Calculated properties

LAK ΔSCF on r²SCAN geometries gives a Zn atom (with a share of the trapped electrons; neighbours O at 1.94, 2.00 and 2.21 Å; nearest metal Zn at 2.48 Å; 2.31 Å from the defect) at interstitial H (charge -1; as a hydroxyl; nearest metals Zn at 2.3 Å, Zn at 2.4 Å, Zn at 2.6 Å, Zn at 2.7 Å and Ga at 3.0 Å) in amorphous gallium zinc oxide with an atomic Ga:Zn ratio of 1:2 (remark: not checked against measurements; a learned potential made the glass; metals trap two of the electrons, and in HSE06 such forms are almost never as stable as charge +1; includes a lasting rearrangement of the glass; without the cell's charged background, about 0.2 eV higher per unit of positive charge) a core-level Zn 2p binding-energy shift (relative to its element's mean in the defect-free film) of -0.34 eV.
LAK ΔSCF on r²SCAN geometries gives a Zn atom (neighbours O at 1.88, 1.89 and 1.90 Å; nearest metal Zn at 2.74 Å; 2.22 Å from the defect) at an O vacancy (charge +2; the missing O was bonded to 1 In and 3 Zn; nearest metals Zn at 2.2 Å, Zn at 2.2 Å, In at 2.6 Å, Zn at 2.6 Å and Zn at 3.5 Å) in amorphous indium zinc oxide with an atomic In:Zn ratio of 1:3 (remark: not checked against measurements; a learned potential made the glass; without the cell's charged background, about 0.2 eV higher per unit of positive charge) a core-level Zn 2p binding-energy shift (relative to its element's mean in the defect-free film) of 0.74 eV.